Computed values

With DFT (PBEsol), we obtain for TiMoFe2As4 (Pm) a net spin moment of 0.46 Bohr magnetons per atom.
With DFT (r2SCAN), we obtain for SnSiMn6Ge4 (P6/mmm) a net spin moment of 1.06 Bohr magnetons per atom.
Calculations on WIr2Co (Ama2) with BEEF-vdW yield a net spin moment of 0.20 Bohr magnetons per atom.
Calculations on Nb3Co (P4/mmm) with AM05 yield a net spin moment of 0.21 Bohr magnetons per atom.